Computed values

- reaction (Cp)* → cyclo[CCHCHCHCH]* + H* on Si-terminated CoSi2(111) precovered with 2.0 Co(Cp) per nm², periodic surface cell of 1.49 square nanometres: rev-vdW-DF2 (remark: not checked against measurements) reaction energy E$_{rxn}$, non-interacting separate adsorbates -0.23 eV
- amorphous Si3N4 with 4.3 NH2 and 4.3 NH per nm², reaction N-[C3H7Cl2Si]* + MoCl5 → N-MoCl4* + [C3H7Cl2Si]Cl at a full inhibitor layer of trichloro(propyl)silane (bound by Si(nPr)Cl3 + H* → SiC3H7Cl2* + HCl; 2.6 per nm²), less one molecule per cell,, 1.16 nm² cell: r2SCAN+rVV10 (remark: not checked against measurements; its edge-sharing tetrahedra may be unusually reactive; one patch of a glass that a learned potential made; the separated products may be too high; the slab has a lower form) reaction energy between isolated reactants and isolated products -1.64 eV
- amorphous HfO2 with 6.7 OH per nm², reaction HfCl4 → HfCl3* + Cl* at a full inhibitor layer of butylamine (bound by BuNH2 + OH* → C4H10N* + H2O; 4.2 per nm²), 1.19 nm² cell: rev-vdW-DF2//r2SCAN+rVV10 (remark: not checked against measurements; one patch of a glass that a learned potential made; other bonds change too) ΔE$_{r}$ for forming the adsorbed products from the non-interacting reactants -1.82 eV
- (110)-oriented Si with an otherwise H-saturated surface, reaction F* + H* → HF(g) (recombinative desorption) at two bonded surface atoms (Si-F and Ge-H), computational cell spanning 1.25 nm^2: HSE06-D3(BJ)//r2SCAN+rVV10 with a CCSD(T) cluster correction (remark: not checked against measurements) ΔE$_{rxn}$ (to separated products) 2.85 eV, reaction energy (to the adsorbed products, before desorption) 2.68 eV, energy required to desorb the gaseous product 0.17 eV
- surface decomposition of CH$_{3}$CCH* to CH$_{3}$CC* + H* on the Al termination of Al$_{3}$Ti(110): rev-vdW-DF2 (remark: not checked against measurements) reaction energy E$_{rxn}$, non-interacting separate adsorbates 0.55 eV
- reaction Mo(PhMe)2* + O* → Mo(PhMe)* + cyclo[C(CH3)(O)CHCHCHCHCH]* on Mo(110): r2SCAN+rVV10//rev-vdW-DF2 (remark: this method puts whole depositions too far uphill) reaction energy E$_{rxn}$, non-interacting separate adsorbates -1.71 eV
- amorphous Si$_{36}$N$_{22}$C$_{28}$H$_{54}$ (SiCN:H, [H] = 39 at.%), reaction Si-H + HCl → Si-Cl + H2 of one molecule with one Si-H bond, one representative site: d(Si–H) = 1.5 Å, attacked Si neighbors 1 H + 1 N + 2 C, leaving H neighbors 1 Si: r2SCAN+rVV10 (remark: this method missed its lab check on reaction energies; the glass is a bond-switching model) E$_{products}$ − E$_{reactants}$ (free molecule and empty glass as reactants, byproduct removed to the gas phase) -1.07 eV
- decomposition of surface-bound CF$_{2}$ to surface-bound CF and fluorine adatom on Rh(211): optB88-vdW//rev-vdW-DF2 (remark: not checked against measurements) reaction energy E$_{rxn}$, non-interacting separate adsorbates -0.85 eV
- dissociation of adsorbed Mo(NH$_{3}$)(OH) into adsorbed Mo(NH$_{2}$)(OH) and H on Mo/N-terminated β-Mo$_{2}$N(001): rev-vdW-DF2 (remark: this method puts whole depositions too far uphill; the program warned about an electronic state) reaction energy E$_{rxn}$, non-interacting separate adsorbates -1.17 eV
- decomposition of surface-bound CCF$_{3}$ to surface-bound CCF$_{2}$ and fluorine adatom on Ir(111): RPBE//rev-vdW-DF2 (remark: not checked against measurements) reaction energy E$_{rxn}$, non-interacting separate adsorbates 0.61 eV
- the reaction CCHCHCHC* → CCHCHCC* + H* on Cu(111): r2SCAN+rVV10//rev-vdW-DF2 (remark: not checked against measurements) reaction energy E$_{rxn}$, non-interacting separate adsorbates 0.50 eV
- Si(001) 2×1 surface without co-adsorbates, reaction BH2* → BH* + H* (decomposition of an adsorbed fragment; the group's H moves to a surface Si atom that is three or more bonds from its site, and its B atom bonds to a surface Si atom that is two bonds from its site) at neighbouring atoms of two dimers in one row (Si-BH2 and Si-H), 2.36 nm² simulation cell: HSE06-D3(BJ)//r2SCAN+rVV10 (remark: not checked against measurements; a state with two lone dangling bonds may have a lower, spin-polarized form; the reference surface isn't in its lowest form; the surface rearranged as it relaxed) ΔE$_{rxn}$ -0.66 eV